First-principles data

a-SiO2 with an OH site density of 4.1 sites/nm², 1,3-diisopropylimidazol-2-ylidene adsorbed, 1.45 nm² cell | r²SCAN+rVV10 (remark: one patch of a glass that a learned potential made; the slab has a lower form) | shortest distance from the molecule's C to the surface's Si: 1.94 Å | net Bader charge of the adsorbed molecule: 0.11 e